Computed values

H/Si(110) surface, H-covered everywhere but the reaction site, reaction Si3H8(g) → Si2H5* + SiH3* (dissociative adsorption) at two bonded surface atoms (bare Si and bare Si), 1.25 nm² cell
functional: r2SCAN+rVV10
remark: not checked against measurements
adsorption energy of the reactant before it reacts (negative values mean binding): -0.62 eV
overall reaction energy, from the separated reactants to the product: -2.55 eV